DFT results

cubic CdTe, chlorine-silver pair (ClTe–AgCd), charge 0, C3v symmetry | HSE06 at r2SCAN's lattice | mean distance from Cl to 3 Cd neighbours (for the defect's Cl, 64-site cell, one k-point) 2.769 Å